DFT results

Calculations on KTlHgSnTe4 in I222 with r2SCAN+rVV10 yield a formation energy of -0.50 eV per atom. With r²SCAN, we obtain for orthorhombic La<sub>3</sub>PdN in Pnma a reflectance (450 nm) of 32 %, a reflectance (550 nm) of 44 %, a reflectance (633 nm) of 50 % and a reflectance (650 nm) of 50 %. Calculations on C12H8N2O6S in P21 with r2SCAN+rVV10 yield a formation energy of -0.13 eV per atom. Calculations on trigonal Ba<sub>3</sub>Lu<sub>2</sub>OsO<sub>9</sub> in P-3m1 with r²SCAN yield a mean spins with what they induce (Os) of 1.97 μB. Calculations on monoclinic Ca<sub>2</sub>Ni<sub>2</sub>Ga<sub>3</sub> in C2/m with r²SCAN yield a field gradient Vzz (Ca) of -3.44 ×10²¹ V/m², a field gradient's asymmetry (Ca) of 0.55, a quadrupole coupling size (Ca) of 3.39 MHz, a highest NQR line (Ca) of 0.703 MHz, a field gradient Vzz (Ni) of 2.97 ×10²¹ V/m² and a field gradient's asymmetry (Ni) of 0.92. With r²SCAN, we obtain for monoclinic CaRh<sub>3</sub> in C2/m an interband ε2 (3 eV) of 12 and an interband ε2 (5 eV) of 5.7. With r2SCAN shifted to the HSE06 gap, we obtain for BaCu2S2 in I41/amd a refractive index at 589 nm (across c) of 2.39 and a refractive index at 589 nm (along c) of 2.40. Calculations on rhombohedral Ca<sub>6</sub>EuO(PO<sub>4</sub>)<sub>4</sub> in R-3m with r2SCAN shifted to the HSE06 gap yield a refractive index at long wavelengths of 1.65, an electronic permittivity of 2.72, a refractive index at 589 nm of 1.66, a birefringence at long wavelengths of 0.004, a birefringence at 589 nm of 0.004 and a Abbe number of 71.